Computed values

the study of doping limits (r²SCAN, against HSE06's band edges) predicts that SiN (Pbca) has a p-type doping limit above the valence-band top of -1.55 eV and a n-type doping limit below the conduction-band bottom of -0.29 eV.